Computed values

1. near-interfacial oxygen vacancy in the Al₂O₃/Al₀.₂₅Ga₀.₇₅N(0001) system, 0.8 Å into the amorphous Al2O3 from interface 1, the Ga face, (0001), of Al0.25Ga0.75N against Al2O3: HISS (remark: one site in one model; shallow levels aren't counted; a nearby site is lower; a lower state of another sort isn't counted; a lower structure may be missing) equilibrium trap charge state with the Fermi level at Ev of Al₀.₂₅Ga₀.₇₅N 2 e, most stable defect charge when the Fermi energy is at the bottom of the Al₀.₂₅Ga₀.₇₅N conduction band 0.00 e
2. an N dangling bond (backed by two Al and one Ga) near the interface of Si3N4 on the polar faces of Al0.25Ga0.75N, 1.0 Å into the Al0.25Ga0.75N from interface 2, the N face, (000-1), of Al0.25Ga0.75N against Si3N4: HSE06 (remark: one site in one model; shallow levels aren't counted) equilibrium trap charge state with the Fermi level at Ev of Al₀.₂₅Ga₀.₇₅N 0.00 e, most stable defect charge when the Fermi energy is at the bottom of the Al₀.₂₅Ga₀.₇₅N conduction band -1 e